DFT results

Task: estimate the SevenNet-l3i5 (machine-learned potential) result for a neutral W-on-Mo antisite in W7Mo [Im-3m] (32-atom cell, Mo-rich).
Answer: defect formation energy 0.16 eV

Q: What does r2SCAN meta-GGA give for the neutral oxygen vacancy (3-fold site) in BaMnS₂O₈ [R3̄] (supercell size: 36 atoms, reference: pure elements)?
A: The defect formation energy is 3.06 eV.

Task: estimate the SOGGA result for neutral gold on the magnesium site in Mg₄AuCu [I422] (supercell size: 48 atoms, reference: pure elements) (remark: doubtful: it includes the strain energy of another functional's geometry).
Answer: defect formation energy -0.13 eV

Q: What does HSE06 hybrid DFT give for a neutral native vanadium interstitial in Ba₃Hf₂VO₉ [P3̄m1] (supercell size: 30 atoms, reference: pure elements) (remark: doubtful: it includes the strain energy of another functional's geometry)?
A: The defect formation energy is 2.17 eV.

Q: What does optPBE-vdW give for a neutral native boron interstitial in Ga₂AlB₃As₆ [Cm] (supercell size: 48 atoms, reference: pure elements) (remark: doubtful: it includes the strain energy of another functional's geometry)?
A: The defect formation energy is 3.00 eV.

Q: What does r2SCAN-L give for neutral molybdenum on the hafnium site in ScHfMo₄ [F4̄3m] (supercell size: 24 atoms, reference: pure elements) (remark: doubtful: it includes the strain energy of another functional's geometry)?
A: The defect formation energy is 1.08 eV.

Q: What does DFT (PBEsol) give for a neutral Ca vacancy (20-fold site) in Ca3PtZn8 [R-3m] (48-atom cell, from the pure elements)?
A: The defect formation energy is 2.33 eV.

Q: What does MACE-MPA-0 (machine-learned potential) give for a neutral native selenium interstitial in BaSc₂Se₄O₁₂ [P1̄] (supercell size: 38 atoms, reference: pure elements)?
A: The defect formation energy is 2.17 eV.

Task: estimate the MACE-MPA-0 (machine-learned potential) result for a neutral native hafnium interstitial in Hf₂Ta₂C₃ [P1̄] (supercell size: 35 atoms, reference: pure elements).
Answer: defect formation energy 7.65 eV

Task: estimate the r2SCAN+SOC result for the neutral zirconium vacancy in Sc₂ZrS₃ [P6₃/mmc] (supercell size: 36 atoms, reference: pure elements) (remark: doubtful: it includes the strain energy of another functional's geometry).
Answer: defect formation energy 1.05 eV

Task: estimate the r2SCAN meta-GGA result for neutral gallium on the aluminum site (site 2 of 2) in Ga₆Al₂P₅Sb₃ [R3m] (supercell size: 48 atoms, reference: pure elements).
Answer: defect formation energy 0.11 eV

Task: estimate the rev-vdW-DF2 result for the neutral tungsten vacancy in V₂WSi₆ [C222] (supercell size: 36 atoms, reference: pure elements) (remark: doubtful: it includes the strain energy of another functional's geometry).
Answer: defect formation energy 2.44 eV